First-principles data

- SbN2F5 [Immm], (001) slab, terminated by 2 F, with SbN2F beneath: r²SCAN+rVV10 azimuthally averaged tensile surface stress 0.0 N/m
- NiSnF6 [R-3], (01-12) slab, terminated by a half layer of F, with 2 F and NiSn beneath: r²SCAN+U azimuthally averaged tensile surface stress 0.2 N/m
- Cr3N2 [R-3c], (10-10) slab, terminated by a half layer of Cr3N2, with Cr3N2 beneath: DFT-r2SCAN azimuthally averaged tensile surface stress 0.3 N/m
- Pb9O4Br10 [P4/n], (110) slab, terminated by a half layer of PbBr, with Br beneath: r²SCAN+rVV10 azimuthally averaged tensile surface stress 0.1 N/m
- SrCu4Sn2 [I4/mcm], (110) surface, ending in half a plane of Sr over Sn: DFT-r2SCAN azimuthally averaged tensile surface stress 0.9 N/m
- brannerite-type MgV2O6 [C2/m], (001) slab, O-terminated, with V beneath: DFT-r2SCAN azimuthally averaged tensile surface stress 3.5 N/m
- RbHg2 [Imma], (001) slab, Rb-terminated, with 2 Hg beneath: DFT-r2SCAN azimuthally averaged tensile surface stress 0.4 N/m
- Sc5As4Se [Immm], (001) slab, terminated by a half layer of ScSe, with As beneath: DFT-r2SCAN azimuthally averaged tensile surface stress 0.8 N/m
- EuSn [Cmcm], (001) surface, ending in EuSn over EuSn: DFT-r2SCAN azimuthally averaged tensile surface stress 1.3 N/m
- Ca2TiNbO6 [P21/m], (12-1) slab, terminated by 4 O, with O beneath: DFT-r2SCAN azimuthally averaged tensile surface stress 0.6 N/m
- CdBeTe2 [I-42d], (110) slab, Te-terminated, with CdBe beneath: r²SCAN+rVV10 azimuthally averaged tensile surface stress 0.4 N/m
- Np [Pnma], (010) surface, ending in Np over Np: DFT-r2SCAN azimuthally averaged tensile surface stress 1.9 N/m
- Cr4GeTe8 [F-43m], (110) slab, terminated by Te (out of CrTe2), with CrTe (out of CrTe2) and Cr2GeTe4 beneath: r²SCAN+rVV10 azimuthally averaged tensile surface stress 0.7 N/m
- BiCuSe2 [Pnma], (102) slab, Se-terminated, with 2 Cu beneath: r²SCAN+rVV10 azimuthally averaged tensile surface stress -0.1 N/m
- CaCuSb [P63/mmc], (0001) slab, terminated by a half layer of Ca, with CuSb beneath: DFT-r2SCAN azimuthally averaged tensile surface stress -0.5 N/m
- CdAl4Sb4S [R3m], (11-20) slab, CdAl4Sb4S-terminated, with CdAl4Sb4S beneath: r²SCAN+rVV10 azimuthally averaged tensile surface stress 0.4 N/m
- LaPd5Si2 [Immm], (103) slab, Si-terminated, with 2 Pd beneath: DFT-r2SCAN azimuthally averaged tensile surface stress 1.9 N/m
- FeTi3S6 [P-31c], (11-20) slab, terminated by S (out of 3 S), with 2 S (out of 3 S), FeTi3, 3 S, 3 S and FeTi3 beneath: DFT-r2SCAN azimuthally averaged tensile surface stress 0.4 N/m
- Ge3Se2S [C2/m], (10-1) slab, Ge3Se2S-terminated, with Ge3Se2S beneath: DFT-r2SCAN azimuthally averaged tensile surface stress -0.9 N/m
- tau-Co23B6, (100) slab, terminated by a half layer of Co, with B beneath: DFT-r2SCAN azimuthally averaged tensile surface stress 1.0 N/m
- ordered W0.5Mo0.5O3 [Amm2], (010) slab, terminated by a half layer of O, with WMoO2 beneath: DFT-r2SCAN azimuthally averaged tensile surface stress 1.0 N/m
- HfPd [Pm-3m], (100) surface, ending in half a plane of Pd over Hf: DFT-r2SCAN azimuthally averaged tensile surface stress 1.4 N/m
- Fe8Al2Si [C2/m], (010) slab, Fe8Al2Si-terminated, with Fe8Al2Si beneath: DFT-r2SCAN azimuthally averaged tensile surface stress 1.8 N/m
- BaLa2MnS5 [I4/mcm], (112) surface, ending in half a plane of Mn2S2 over S: DFT-r2SCAN azimuthally averaged tensile surface stress 0.3 N/m